First-principles data

## SSeW, nanosheet
DFT-LDA results
mean 2D Young's modulus: 141.3 N/m

## hafnium diselenide, nanosheet
r2SCAN meta-GGA results
mean 2D Young's modulus: 74.54 N/m

## SeTeW, nanosheet
PET-OMat-S (machine-learned potential) results
mean 2D Young's modulus: 90.11 N/m

## PbSb2Te4, sheet
PET-OMat-S (machine-learned potential) results
mean 2D Young's modulus: 54.85 N/m

## lead dichloride, nanosheet
SCAN results
mean 2D Young's modulus: 9.84 N/m

## ordered Hf<sub>0.5</sub>Ti<sub>0.5</sub>Se<sub>0.5</sub>S<sub>0.5</sub>Te, nanosheet
DFT (PBEsol) results
mean 2D Young's modulus: 47.71 N/m

## ordered In<sub>0.5</sub>Ga<sub>0.5</sub>Te, nanosheet
DFT-LDA results
mean 2D Young's modulus: 51.79 N/m

## BrGeI, nanosheet
DFT (PBE) results
mean 2D Young's modulus: 23.19 N/m

## platinum diselenide, nanosheet
DFT (PBE) results
mean 2D Young's modulus: 69.08 N/m

## lead diiodide, nanosheet
DFT (PBE) results
mean 2D Young's modulus: 13.33 N/m

## MoSSe, nanosheet
PET-MAD-S 1.6 (machine-learned potential) results
mean 2D Young's modulus: 106.9 N/m

## STeTi, nanosheet
r2SCAN+D3(BJ)-ATM results
mean 2D Young's modulus: 59.65 N/m